Within ωB97X-D3(BJ), the product adduct in the gas-phase ligand-exchange reaction of Nb(CH3O)5 with SiH2Cl2 to give Nb(CH3O)4Cl and SiH2ClOCH3 (singlet) is found to have a ΔS(298 K, 1 bar) relative to separated reactants of -200.6 J/(mol K), a bond length d_O–Si of the additional bond between the two reacting species of 1.92 Å, a MBO(O–Si) for the additional bond between reactants 1 and 2 of 0.50 and a Hirshfeld partial charge summed over the first reactant's atoms of 0.36 e.
Within ωB97X-D3(BJ), the product complex of the gas-phase ligand exchange MoOCl4 + AlI3 → MoOCl3I + AlClI2 (singlet) is found to have a ΔS(298 K, 1 bar) relative to separated reactants of -172.7 J/(mol K), a bond length d_Cl–Al of the additional bond between the two reacting species of 2.26 Å, a MBO(Cl–Al) for the additional bond between reactants 1 and 2 of 0.66 and a Hirshfeld partial charge summed over the first reactant's atoms of 0.07 e.